Compound; Method; Remark; Reaction enthalpy Δ_rH at T = 298 K [kJ/mol]
gas-phase reaction Al(EtCp)(CH3)2 → Al(CH3)3 + cyclo[C(CH2)CHCHCHCH]; optB88-vdW//PBE0-D3(BJ); not checked against measurements; 131.5